| compound | space group | case | method | vertical distance above the unrelaxed step edge [Å] | lateral position relative to the bulk-terminated step edge (lower-terrace side positive) [Å] | minimum O-Al distance [Å] |
|---|---|---|---|---|---|---|
| NiAl (nickel monoaluminide) | Pm-3m | O adatom on the (110) surface, unreconstructed vicinal (5 4 -1) surface, steps along [1-11], 10.5 Å terraces, one O per 9.9 Å of step, O at the step bonded to 1 step-edge Al, 1 step-foot Al and 1 step-edge Ni | GGA-PBEsol | 0.14 | 1.02 | 1.78 |